Formula; Space group; System; Functional; Remark; Substitution energy [eV]
ordered Si0.5Ge0.5; P1; In substitutional on Si (site 5 of 5), 1 in 15; MS2; doubtful: it includes the strain energy of another functional's geometry; 0.95
sulvanite-type copper tantalum sulfide; -; Sb substitutional on S, 1 in 16; PET-OMat-S (machine-learned potential); -; 2.24
MgAlB4; Immm; Hg substituting for Al, 1 in 4; LAK; doubtful: it includes the strain energy of another functional's geometry; 4.55
rock-salt lithium fluoride; -; S substitutional on F, 1 in 16; SevenNet-l3i5 (machine-learned potential); -; 6.28
rock-salt sodium fluoride; Fm-3m; Zn substitutional on Na, 1 in 16; MACE-MPA-0 (machine-learned potential); -; 1.80
indium germanate (In2Ge2O7); Fd-3m; Pb substitutional on In, 1 in 8; PBE; -; 2.04
SnSi5Ge6; P3m1; Bi substitutional on Sn, 1 in 4; r2SCAN+rVV10; doubtful: it includes the strain energy of another functional's geometry; 1.06
CuAu-type In0.5Ga0.5As; -; Zn substitutional on Ga, 1 in 8; optB88-vdW; doubtful: it includes the strain energy of another functional's geometry; 0.49